Cl_O defect in a-In-Zn-O (In/Zn = 1/5), O site, d(O–Zn) = 1.96, 1.98, 2.00 Å and d(O–In) = 2.23 Å in the defect-free cell / DD-PBE0 (remark: a learned potential made the glass; not checked against measurements; one site in one model; includes a lasting rearrangement of the glass) / trap depth E_c − E_t (+1/-1) -1.28 eV
Mo3CoB3 (space group Cmcm), relaxed using the r2SCAN functional, a the shortest axis and c the longest / DFT-HSE06 / product of bulk resistivity and electron mean free path for current along a, with constant mean free path 15.2 ×10⁻¹⁶ Ω m² / ρ₀λ product along b (constant mean free path approximation) 25.3 ×10⁻¹⁶ Ω m² / (ρ₀λ)_c, constant mean free path 14.4 ×10⁻¹⁶ Ω m² / constant-mean-free-path ρλ (harmonic mean over the three principal axes) 17.2 ×10⁻¹⁶ Ω m²